## MgVN2 [R-3m], spins ferromagnetic
HISS results
total magnetic moment per atom: 0.25 Bohr magnetons per atom